Crystal & Space group & System & Functional & Remark & Result \\
\hline
A15 Nb3Pt & Pm-3n & Si substituting for Pt, 1 in 8 & r2SCAN & - & mean density of states in a window of roughly ±0.4 eV centred on E$_{F}$ 0.905 states/eV per atom \\
BaMgPt$_{2}$Zn intermetallic & I-4m2, no. 119 & neutral vacant Mg site, 25-atom simulation cell & HSE06 & - & mean density of states in a window of roughly ±0.4 eV centred on E$_{F}$ 0.265 states/eV per atom \\
vanadium titanium molybdenum sulfide (V$_{2}$TiMoS$_{8}$) & Pmm2, no. 25 & - & r²SCAN+D3(BJ) & - & mean density of states in a window of roughly ±0.4 eV centred on E$_{F}$ 0.375 states/eV per atom; spin polarisation near the Fermi level 21.81 %; largest local magnetic moment (spin contribution) 0.889 Bohr magnetons \\
strontium palladium copper arsenide (Sr$_{2}$PdCuAs$_{2}$) & P-6m2, no. 187 & neutral Cu-on-Pd antisite, 24-atom simulation cell & HSE06 & - & mean density of states in a window of roughly ±0.4 eV centred on E$_{F}$ 0.132 states/eV per atom \\
Nb4W3C3N4 & P3m1 & As substituting for N (site 4 of 4), 25% As & vdW-DF3-opt2 & - & mean density of states in a window of roughly ±0.4 eV centred on E$_{F}$ 0.282 states/eV per atom \\
La$_{2}$ScZn$_{3}$Ga$_{4}$ intermetallic & C222, no. 21 & Sn incorporated on the Zn sublattice (4-fold site), site fraction 1/9 & r²SCAN+SOC & - & mean density of states in a window of roughly ±0.4 eV centred on E$_{F}$ 0.384 states/eV per atom \\
barium niobium oxide (Ba$_{2}$Nb$_{5}$O$_{9}$) & P4/mmm, no. 123 & Rb incorporated on the Ba sublattice, site fraction 1/4 & r2SCAN & - & mean density of states in a window of roughly ±0.4 eV centred on E$_{F}$ 0.181 states/eV per atom \\
Ta$_{3}$Mo$_{8}$ intermetallic & C2/m, no. 12 & - & SG4 & - & mean density of states in a window of roughly ±0.4 eV centred on E$_{F}$ 0.497 states/eV per atom \\
HfV2Mo3Si3 & Amm2 & - & r2SCAN & - & mean density of states in a window of roughly ±0.4 eV centred on E$_{F}$ 0.644 states/eV per atom; mixing enthalpy with respect to P-62m HfMoSi and P-62m VMoSi 26.42 meV/atom \\
LaCr4Cu3O12 & Im-3 & N substituting for O, 1 in 24 & PBEsol & - & mean density of states in a window of roughly ±0.4 eV centred on E$_{F}$ 0.441 states/eV per atom; spin polarisation near the Fermi level 58.37 %; net μ$_{spin}$ per cell 11.15 Bohr magnetons; largest local magnetic moment (spin contribution) 1.748 Bohr magnetons \\
CaCu$_{2}$Zn$_{9}$ intermetallic & P6/mmm, no. 191 & neutral Cu self-interstitial, 36-atom simulation cell & HSE06 & - & mean density of states in a window of roughly ±0.4 eV centred on E$_{F}$ 0.203 states/eV per atom \\
Zr2Nb & P4/nmm & neutral Nb vacancy, 24-atom cell & r2SCAN & - & mean density of states in a window of roughly ±0.4 eV centred on E$_{F}$ 1.332 states/eV per atom \\
L10 CoPt & P4/mmm, no. 123 & Lu incorporated on the Pt sublattice, site fraction 1/16 & HISS & doubtful: it relaxed to a cell whose proportions differ from the given one's by over 8% & mean density of states in a window of roughly ±0.4 eV centred on E$_{F}$ 0.262 states/eV per atom; spin polarisation near the Fermi level -32.83 %; net μ$_{spin}$ per cell 42.86 Bohr magnetons; largest local magnetic moment (spin contribution) 2.569 Bohr magnetons \\
ScZr4Se8 & R-3m & neutral Sc interstitial, 26-atom cell & PBEsol & - & mean density of states in a window of roughly ±0.4 eV centred on E$_{F}$ 0.459 states/eV per atom \\
hafnium tantalum tin sulfide (Hf$_{2}$TaSnS$_{8}$) & P3m1, no. 156 & Ti incorporated on the Hf sublattice (site 2 of 2), site fraction 1/8 & MS0 & - & mean density of states in a window of roughly ±0.4 eV centred on E$_{F}$ 0.202 states/eV per atom \\
Ga6PSb5 & Pm & neutral Sb vacancy (site 2 of 5), 24-atom cell & vdW-DF3-opt2 & - & mean density of states in a window of roughly ±0.4 eV centred on E$_{F}$ 0.143 states/eV per atom \\
calcium iron nitride (Ca$_{6}$FeN$_{5}$) & P6$_{3}$/mcm, no. 193 & neutral N self-interstitial, 24-atom simulation cell & mBEEF & - & mean density of states in a window of roughly ±0.4 eV centred on E$_{F}$ 0.203 states/eV per atom; spin polarisation near the Fermi level 71.18 %; net μ$_{spin}$ per cell 5 Bohr magnetons; largest local magnetic moment (spin contribution) 2.064 Bohr magnetons \\
tantalum tin sulfide (TaSn$_{3}$S$_{8}$) & P-3m1, no. 164 & - & rVV10 & - & mean density of states in a window of roughly ±0.4 eV centred on E$_{F}$ 0.221 states/eV per atom \\
LaMn$_{2}$BSi$_{2}$ & P4/mmm, no. 123 & Ga incorporated on the B sublattice, site fraction 1/4 & HSE06 & - & mean density of states in a window of roughly ±0.4 eV centred on E$_{F}$ 0.231 states/eV per atom \\
barium magnesium aluminum germanide (Ba$_{2}$MgAl$_{3}$Ge$_{4}$) & P-4m2, no. 115 & neutral vacant Ge site (site 3 of 3), 30-atom simulation cell & MS-PBEl & - & mean density of states in a window of roughly ±0.4 eV centred on E$_{F}$ 0.318 states/eV per atom \\
tungsten diphosphide (WP$_{2}$) & C2/m, no. 12 & - & WC & - & mean density of states in a window of roughly ±0.4 eV centred on E$_{F}$ 0.322 states/eV per atom \\
ordered PdSe$_{0.5}$S$_{1.5}$ & P2$_{1}$, no. 4 & As incorporated on the Se sublattice, site fraction 1/4 & MS0 & - & mean density of states in a window of roughly ±0.4 eV centred on E$_{F}$ 0.196 states/eV per atom \\
AuInBi & P3m1 & neutral Au interstitial, 36-atom cell & PBEsol & - & mean density of states in a window of roughly ±0.4 eV centred on E$_{F}$ 0.383 states/eV per atom \\
A15 trichromium silicide & - & - & TM & - & mean density of states in a window of roughly ±0.4 eV centred on E$_{F}$ 0.676 states/eV per atom \\